First-principles data

| Crystal | Symmetry | Method | Result |
|---|---|---|---|
| monoclinic Ti6NS2 | C2/m | r²SCAN | 11 component of the elastic stiffness tensor in Voigt notation 185 GPa; 12 component of the elastic stiffness tensor in Voigt notation 137 GPa; 13 component of the elastic stiffness tensor in Voigt notation 133 GPa; 22 component of the elastic stiffness tensor in Voigt notation 298 GPa; 23 component of the elastic stiffness tensor in Voigt notation 103 GPa; 33 component of the elastic stiffness tensor in Voigt notation 298 GPa |
| monoclinic Ca4In3Ge4 | C2/m | r²SCAN | 44 component of the elastic stiffness tensor in Voigt notation 37.0 GPa; 55 component of the elastic stiffness tensor in Voigt notation 30.0 GPa; 66 component of the elastic stiffness tensor in Voigt notation 25.5 GPa; 15 component of the elastic stiffness tensor in Voigt notation -3.5 GPa; 25 component of the elastic stiffness tensor in Voigt notation 3.9 GPa; 35 component of the elastic stiffness tensor in Voigt notation 1.7 GPa |